Calculated properties

alpha-bismuth triselenide, Zn_{Bi} by r2SCAN+rVV10 with HSE06 band edges (remark: this method missed its lab check) → most positive thermodynamically stable charge state 0.00 e, minimum stable charge q_min -1 e
InAs (space group F-43m) doped with 5.6×10²⁰ cm⁻³ Sn occupying 3.12% of the As sublattice, without spin-orbit coupling, r2SCAN+rVV10 cell size and shape kept as before doping, periodically spaced neutral dopants by TASK on r2SCAN geometries (remark: not checked against measurements) → ΔE on doping of the lowest split VBM level -0.465 eV, weight of the lowest split VBM level in the spectral function 20 %, doping-induced shift of the second-lowest sublevel of the split valence band edge 0.220 eV, spectral weight in the next-to-lowest level arising from valence band edge splitting 79 %
the gas-phase protolysis MoI4 + HN(CH3)2 → Mo(N(CH3)2)I3 + HI by transition-state theory with Eckart tunneling on r2SCAN-D4//ωB97X-D3(BJ) (remark: the same calculation in ωB97M-V missed its lab check on rates) → log10 k_HPL at 100 °C (k in cm³/molecule/s) -16.4, log10 k_HPL at 200 °C (k in cm³/molecule/s) -15.8, log10 k_HPL at 300 °C (k in cm³/molecule/s) -15.4, log10 k_HPL at 400 °C (k in cm³/molecule/s) -15.1
hexagonal La2O3 [P-3m1], F on O's site next to Hf on La's site, charge +2, on the O site with 6 La at 2.73 Å, atom: Hf with 6 O at 2.04 to 2.20 Å, part of the defect by r2SCAN ΔSCF (remark: such values missed their lab check, which had only other elements; the frozen core may make Hf's shifts 10 to 20% too large) → Hf 4f XPS chemical shift vs. Hf on the La site (q = +1) 0.15 eV, Hf 4f BE shift due to initial-state effects, relative to the Hf-on-La defect at q = +1 0.18 eV, final-state relaxation contribution to the Hf 4f BE shift (reference: Hf on the La sublattice at charge +1) -0.03 eV
cubic ruthenium monosilicide [Pm3̄m, cubic], under uniaxial strain perpendicular to (100), in-plane lattice parameters fixed by RPBE (remark: not checked against measurements; in r2SCAN an instability sets in before the peak) → ideal strength with lateral strains fixed at zero (first peak in true stress) 42.4 GPa, engineering strain corresponding to the ideal tensile strength 39 %
the aqueous cleavage of the Si-C bond of Si(OH)3-CH2F (a cluster model of a low-k film, as made or after a plasma) by OH⁻, 3 further explicit waters, etchant at 1 mol/L, associative path by DLPNO-CCSD(T)/CBS//B3LYP-D4 plus ωB97M-V/SMD solvation (remark: this method missed its lab check) → largest free energy barrier at 25 °C measured from the reactants or any preceding minimum 103.7 kJ/mol, log10 of the Eyring rate constant per bond (s⁻¹) at 25 °C and 1 M etchant -5.4
amorphous In-Ga-Zn oxide (In:Ga:Zn = 1:4:1), Ga atom (bonded to 4 O at 1.82 to 1.86 Å) (the 2nd highest in coupling of 3 such), defect-free, quenched sample 5 by r2SCAN with semicore states (remark: such values missed their lab check; a learned potential made the glass) → ⁷¹Ga NMR quadrupolar coupling parameter C_Q 14.4 MHz
interstitial H in amorphous In-Ge-O with an In/Ge atomic ratio of 5/1 by DD-PBE0 (remark: a learned potential made the glass; not checked against measurements) → sample-to-sample spread (1σ) in the +1/-1 transition level, with each charge at its most stable site and only the hydride form at charge -1 0.16 eV
Mo(CO)6 adsorbed on a free monolayer of h-BN, coverage 0.74 per nm², intact by rev-vdW-DF2//r2SCAN+rVV10 (remark: not checked against measurements) → adsorption energy (negative if bound) -0.33 eV
reaction 2 Co(EtCp)2(g) + SiHCl3(g) → Co2Si(s) + 11/3 cyclo[C(CHCH3)CHCHCHCH](g) + 7/6 C2H4(g) + 3 HCl(g) by r2SCAN+rVV10//rev-vdW-DF2 (remark: this method missed its lab check, putting depositions too far uphill) → electronic energy change of the reaction, ΔE 6.00 eV, Gibbs free energy change at 200 °C for gaseous reactants and products each at 1 bar 1.92 eV, Gibbs free energy change at 300 °C for gaseous reactants and products each at 1 bar 1.16 eV, Gibbs free energy change at 400 °C for gaseous reactants and products each at 1 bar 0.41 eV
C₂H₆ adsorbed on hydroxylated rutile SnO₂(110), with 4.7 terminal OH and 4.7 bridging OH per nm², undissociated, 0.78 molecules/nm² by RPBE-D3//r2SCAN+rVV10 (remark: not checked against measurements; depends on the slab's thickness) → adsorption energy (negative if bound) -0.24 eV
α-cristobalite SiO₂(101) slab with 4.9 single Si–OH groups per square nanometer of surface, reaction O-Ta(NMe2)3(OH)* + H2O → O-Ta(NMe2)2(OH)2* + HNMe2 (co-reactant's ligand exchange; following O-H* + Ta(NMe2)5 → O-Ta(NMe2)4* + HNMe2 and then O-Ta(NMe2)4* + H2O → O-Ta(NMe2)3(OH)* + HNMe2; the grafted Ta is bonded to one O of the surface), simulation box cross-sectional area: 1.63 nm2 by HSE06-D3(BJ)//r2SCAN+rVV10 (remark: not checked against measurements) → initial-state adsorption energy ΔE_ads (negative if energetically favourable) -0.92 eV, final-state energy with the by-product desorbed, referenced to the isolated reactants -0.47 eV, ΔE (separated reactants → adsorbed products, before desorption) -1.46 eV, desorption energy of the gas-phase product 0.98 eV
NH₂ adsorbate on Ir(211) predosed with 1.6 hfac per square nanometre, 1.82 nm² cell, hfac: hexafluoroacetylacetonate by r2SCAN+rVV10//rev-vdW-DF2 (remark: the same calculation in rev-vdW-DF2 missed its lab check on clean surfaces) → formation energy referenced to gas-phase NH₃ and H₂ -1.48 eV
the reaction SiFN(CH3)2* → N(CH3)2* + SiF* on C54-TiSi2(131) by non-spin-polarized r2SCAN+rVV10//rev-vdW-DF2 in VASP (remark: the same calculation in rev-vdW-DF2 missed its lab check; these minima needn't be the lowest) → forward energy barrier measured from the nearest reactant-side minimum along the reaction path 0.405 eV, Ea,rev from the local minimum directly following the TS 0.039 eV
4H-carborundum [P6₃mc, hexagonal], Li_{C}, 4H polytype, C k site, charge state +1, off-site Li resembling an interstitial-vacancy pair, free-carrier scattering neglected, defect concentration 1×10²⁰ cm⁻³, directionally averaged by HSE06 (partly with r2SCAN force constants) + T-matrix and Boltzmann transport (remark: the same calculation in r2SCAN missed its lab check on dopants that give free carriers; the defect's scattering is probably a little low; from a small supercell, whose images affect the defect strongly) → phononic thermal conductivity kph at 200 K 237 W/m-K, phononic thermal conductivity kph at 400 K 116 W/m-K, phononic thermal conductivity kph at 600 K 82.6 W/m-K
reaction MoH2Cp2* → MoH2(Cp)* + (Cp)* on Mo/N-terminated β-Mo2N(001) by rev-vdW-DF2 (remark: this method missed its lab check; an adsorbate's ring lies on the surface, and has nearly left its metal; it probably has a faster way to split) → forward activation barrier from the adsorbed reactant 0.12 eV